Simulation summary

Pt-Cu compound PtCu3 in Pm-3m, cubic, DFT-r2SCAN optimised crystal structure by HSE06 + Boltzmann transport with a constant mean free path (remark: the same calculation in r2SCAN missed its lab check; the mean Hall coefficient's sign depends on the scattering that is assumed) → ordinary R_H (295 K, B → 0) 1.18 ×10⁻¹⁰ m³/C
TiP-type zirconium monoarsenide, DFT-r2SCAN optimised crystal structure by HSE06 + Boltzmann transport with a constant mean free path (remark: the same calculation in r2SCAN missed its lab check) → normal Hall coefficient at 295 K (low field along a, negative for n-type conduction) -13.2 ×10⁻¹⁰ m³/C, ordinary part of the weak-field Hall coefficient at 295 K for H//c (R_H < 0 if electron-like) -8.40 ×10⁻¹⁰ m³/C, 295 K ordinary Hall coeff. (low field, avg. over directions, − for electrons, + for holes) -11.6 ×10⁻¹⁰ m³/C
Lu-Ni-In compound Lu2Ni2In in P4/mbm, tetragonal, DFT-r2SCAN optimised crystal structure by LAK + Boltzmann transport with a constant relaxation time (remark: the same calculation in r2SCAN missed its lab check on Hall coefficients for a constant mean free path) → normal Hall coefficient at 295 K (low field along a, negative for n-type conduction) -1.65 ×10⁻¹⁰ m³/C, ordinary part of the weak-field Hall coefficient at 295 K for H//c (R_H < 0 if electron-like) -3.00 ×10⁻¹⁰ m³/C, 295 K ordinary Hall coeff. (low field, avg. over directions, − for electrons, + for holes) -2.10 ×10⁻¹⁰ m³/C
yttrium platinum silicide (YPt2Si) in Pnma, orthorhombic, r2SCAN-optimized geometry, lattice parameters a > b > c by LAK + Boltzmann transport with a constant relaxation time (remark: the same calculation in r2SCAN missed its lab check on Hall coefficients for a constant mean free path) → normal Hall coefficient at 295 K (low field along a, negative for n-type conduction) -5.75 ×10⁻¹⁰ m³/C, ordinary Hall coefficient for B ∥ b and ω_cτ ≪ 1 at 295 K (R_H < 0 for electrons) -4.52 ×10⁻¹⁰ m³/C, ordinary part of the weak-field Hall coefficient at 295 K for H//c (R_H < 0 if electron-like) -4.74 ×10⁻¹⁰ m³/C, 295 K ordinary Hall coeff. (low field, avg. over directions, − for electrons, + for holes) -5.00 ×10⁻¹⁰ m³/C
CaPtGe in Pnma, r2SCAN structure, axes b < a < c by LAK + Boltzmann transport with a constant relaxation time (remark: the same calculation in r2SCAN missed its lab check on Hall coefficients for a constant mean free path; a component's sign depends on the scattering that is assumed) → normal Hall coefficient at 295 K (low field along a, negative for n-type conduction) 5.69 ×10⁻¹⁰ m³/C, ordinary Hall coefficient for B ∥ b and ω_cτ ≪ 1 at 295 K (R_H < 0 for electrons) -0.921 ×10⁻¹⁰ m³/C, ordinary part of the weak-field Hall coefficient at 295 K for H//c (R_H < 0 if electron-like) 0.407 ×10⁻¹⁰ m³/C, 295 K ordinary Hall coeff. (low field, avg. over directions, − for electrons, + for holes) 1.73 ×10⁻¹⁰ m³/C
Ti2Rh in I4/mmm, r2SCAN structure by PBEsol + Boltzmann transport with a constant mean free path (remark: the same calculation in r2SCAN missed its lab check) → normal Hall coefficient at 295 K (low field along a, negative for n-type conduction) -0.692 ×10⁻¹⁰ m³/C, ordinary part of the weak-field Hall coefficient at 295 K for H//c (R_H < 0 if electron-like) 3.66 ×10⁻¹⁰ m³/C, 295 K ordinary Hall coeff. (low field, avg. over directions, − for electrons, + for holes) 0.759 ×10⁻¹⁰ m³/C
calcium rhodium hydride (Ca4Rh3H12) in Im-3m, cubic, DFT-r2SCAN optimised crystal structure by LAK + Boltzmann transport with a constant relaxation time (remark: the same calculation in r2SCAN missed its lab check on Hall coefficients for a constant mean free path; the mean Hall coefficient's sign depends on the scattering that is assumed) → ordinary R_H (295 K, B → 0) 0.442 ×10⁻¹⁰ m³/C
L21 AlScPd2, DFT-r2SCAN optimised crystal structure by LAK + Boltzmann transport with a constant mean free path (remark: the same calculation in r2SCAN missed its lab check; the lattice has imaginary phonons at 295 K in one or more functionals) → ordinary R_H (295 K, B → 0) 1.28 ×10⁻¹⁰ m³/C
Y-Mg-Cu compound YMg4Cu in Cmmm, orthorhombic, r²SCAN geometry, c < a < b setting by LAK + Boltzmann transport with a constant mean free path (remark: the same calculation in r2SCAN missed its lab check; a component's sign depends on the scattering that is assumed; so anisotropic that a polycrystal's value can lie far from the mean) → normal Hall coefficient at 295 K (low field along a, negative for n-type conduction) -0.560 ×10⁻¹⁰ m³/C, ordinary Hall coefficient for B ∥ b and ω_cτ ≪ 1 at 295 K (R_H < 0 for electrons) -0.106 ×10⁻¹⁰ m³/C, ordinary part of the weak-field Hall coefficient at 295 K for H//c (R_H < 0 if electron-like) -2.52 ×10⁻¹⁰ m³/C, 295 K ordinary Hall coeff. (low field, avg. over directions, − for electrons, + for holes) -1.06 ×10⁻¹⁰ m³/C
yttrium iridium silicide (Y2Ir3Si5) in Ibam, orthorhombic, r²SCAN geometry, c < a < b setting by r2SCAN + Boltzmann transport with a constant relaxation time (remark: this method missed its lab check on Hall coefficients for a constant mean free path) → normal Hall coefficient at 295 K (low field along a, negative for n-type conduction) 5.40 ×10⁻¹⁰ m³/C, ordinary Hall coefficient for B ∥ b and ω_cτ ≪ 1 at 295 K (R_H < 0 for electrons) -4.71 ×10⁻¹⁰ m³/C, ordinary part of the weak-field Hall coefficient at 295 K for H//c (R_H < 0 if electron-like) 8.06 ×10⁻¹⁰ m³/C, 295 K ordinary Hall coeff. (low field, avg. over directions, − for electrons, + for holes) 2.92 ×10⁻¹⁰ m³/C
Pd-Tl compound Pd13Tl9 in P-3m1, trigonal, DFT-r2SCAN optimised crystal structure by r2SCAN + Boltzmann transport with a constant relaxation time (remark: this method missed its lab check on Hall coefficients for a constant mean free path; a component's sign depends on the scattering that is assumed) → normal Hall coefficient at 295 K (low field along a, negative for n-type conduction) -5.59 ×10⁻¹⁰ m³/C, ordinary part of the weak-field Hall coefficient at 295 K for H//c (R_H < 0 if electron-like) -0.808 ×10⁻¹⁰ m³/C, 295 K ordinary Hall coeff. (low field, avg. over directions, − for electrons, + for holes) -4.00 ×10⁻¹⁰ m³/C
rhodium selenide (Rh3Se8) in R-3, rhombohedral, DFT-r2SCAN optimised crystal structure by r2SCAN + Boltzmann transport with a constant mean free path (remark: this method missed its lab check; so anisotropic that a polycrystal's value can lie far from the mean) → normal Hall coefficient at 295 K (low field along a, negative for n-type conduction) -17.6 ×10⁻¹⁰ m³/C, ordinary part of the weak-field Hall coefficient at 295 K for H//c (R_H < 0 if electron-like) -12.7 ×10⁻¹⁰ m³/C, 295 K ordinary Hall coeff. (low field, avg. over directions, − for electrons, + for holes) -15.9 ×10⁻¹⁰ m³/C